DFT results

## orthorhombic TcPt3O6 in Cmmm, +1.5% isotropic strain within the (010) plane
r²SCAN+SOC results
cell volume per atom: 11.5 A^3/atom